Relaxed structures from a DFT study of the reaction (CH3)2NNH2* → CH3N(CH2)NH2* + H* on Mo(110) precovered with 10.7 O per nm²

They can include metastable forms and reference structures, such as a clean host or a free molecule. Learned potentials proposed many of the starting structures, and made any amorphous part.

A slab (Mo64O12), relaxed in rev-vdW-DF2 with the first 32 atoms held:
76
Lattice="10.9074 0 0 -3.6358 10.2836 0 0 0 25" pbc="T T F"
Mo 0 0 6
Mo 2.727 0 6
Mo 5.454 0 6
Mo 8.181 0 6
Mo -0.909 2.571 6
Mo 1.818 2.571 6
Mo 4.545 2.571 6
Mo 7.272 2.571 6
Mo -1.818 5.142 6
Mo 0.909 5.142 6
Mo 3.636 5.142 6
Mo 6.363 5.142 6
Mo -2.727 7.713 6
Mo 0 7.713 6
Mo 2.727 7.713 6
Mo 5.454 7.713 6
Mo 0.909 1.285 8.226
Mo 3.636 1.285 8.226
Mo 6.363 1.285 8.226
Mo 9.089 1.285 8.226
Mo 0 3.856 8.226
Mo 2.727 3.856 8.226
Mo 5.454 3.856 8.226
Mo 8.181 3.856 8.226
Mo -0.909 6.427 8.226
Mo 1.818 6.427 8.226
Mo 4.545 6.427 8.226
Mo 7.272 6.427 8.226
Mo -1.818 8.998 8.226
Mo 0.909 8.998 8.226
Mo 3.636 8.998 8.226
Mo 6.363 8.998 8.226
Mo 2.747 0.002 10.44
Mo 4.481 2.571 10.43
Mo 3.682 5.13 10.443
Mo 1.853 10.282 10.434
Mo 4.562 10.271 10.44
Mo 1.773 2.576 10.467
Mo 7.231 2.573 10.505
Mo 9.974 2.575 10.545
Mo -1.763 5.109 10.516
Mo 0.967 5.112 10.505
Mo 6.397 5.126 10.467
Mo -2.652 7.719 10.468
Mo 0.092 7.725 10.456
Mo 2.806 7.71 10.459
Mo 5.518 7.71 10.466
Mo -3.63 10.282 10.454
Mo 3.627 1.19 12.527
Mo 6.238 1.251 12.573
Mo 0.92 1.124 12.683
Mo 9.003 1.17 12.687
Mo 5.068 3.8 12.672
Mo -0.526 6.433 12.651
Mo 2.236 6.42 12.672
Mo 4.915 6.453 12.67
Mo 7.646 6.467 12.672
Mo -1.705 8.94 12.683
Mo 0.978 8.961 12.685
Mo 3.718 8.973 12.72
Mo 6.471 8.956 12.731
Mo 2.311 3.753 12.818
Mo 7.732 3.829 12.851
Mo -0.467 3.843 12.983
O 3.625 5.042 13.666
O 6.351 5.095 13.689
O 0.847 5.263 13.734
O -1.843 5.262 13.752
O 10.392 0.318 13.886
O 7.483 0.393 13.858
O 0.992 2.728 13.881
O 9.026 2.773 13.928
O 5.072 8.03 13.919
O -0.364 8.054 13.892
O 2.312 8.059 13.889
O 7.854 8.06 13.919
